Simulation summary

Sn4As3 in R-3m
functional: rev-vdW-DF2
E_form: -0.11 eV atom⁻¹